crystal & case & functional & remark & result \\
\hline
bare Mo(110) surface & surface Mo atom (bonded to 10 Mo, and to O of the adsorbate; 0.2 Å above the adsorbate-free surface's top heavy atom; one of 2 alike) beside intact adsorbed W(CO)6, adsorbed at a surface density of 0.89 × 10¹⁴ per cm² & r2SCAN+rVV10 & partly dissociated, with a bond stretched by over 18% & lower end of the Mo–Mo bond-length range 2.60 angstrom; longest Mo-Mo bond distance 3.19 angstrom; r(Mo_surf–O_ads) 2.37 angstrom \\
layered hexagonal (held flat) Al0.67Sc0.33N with B on 8.33% of the cation sites & clamped to the wurtzite phase's (0001) plane at -2% biaxial strain, one quasi-random Al28Sc16B4N48 cell & r2SCAN+rVV10 & - & volume per cation site 20.81 Å^3; ratio of lattice constants c/a 1.494; average biaxial film stress σf (compressive negative) -23.1 GPa \\
gaseous W(C2Me2)(CO)4⁺ & cation of: (2-butyne)tetracarbonyltungsten & ωB97M-V//ωB97X-D3(BJ) & - & multiplicity of the most stable spin state 2 \\
Ti(NMe2)4 adsorbed on bare NiSi(010), in the setting Pnma, whose b is the shortest axis & adsorbed without dissociation, 0.44/nm² & r2SCAN+rVV10 & the thin slab distorts; the surface is metastable, as it has a lower form & E_def,surf 0.48 eV; E_def(adsorbate) 2.41 eV; interaction energy of the deformed adsorbate and surface -5.83 eV; E_ads,nl (nonlocal dispersion part of the adsorption energy) -1.12 eV \\